Simulation summary

When hexafluorobutadiene adsorbed on fluorinated rutile SnO2(110), with 4.7 terminal F and 4.7 bridging F per nm² (coverage 0.78 × 10¹⁴ cm⁻², molecular state) is calculated with r2SCAN+rVV10 (remark: the gap nearly closes, so it's sensitive to the cell and method), the shortest nonbonded distance from adsorbate C to surface F is 2.56 Å, the largest change in C-C bond length on adsorption is 0.032 Å and the largest change in C-F bond length on adsorption is -0.023 Å.